DFT results

Within r2SCAN, the N–B complex (N_i–B_Ga) in wurtzite GaN (P63mc) (charge +3, atom: Ga with 4 N at 1.90 to 2.45 Å, 3.3 Å from the defect) is found to have a Bader charge of Ga (ground state) of 1.57 e and a change in the Bader charge of Ga (from the perfect crystal) of -0.04 e.